r2SCAN+rVV10 predicts that RbN3 (112) on top of KN3 (112) has a separation work of 0.577 J m-2, a minimum interfacial distance of 2.89 Å and an interface dipole Δ of -0.100 eV.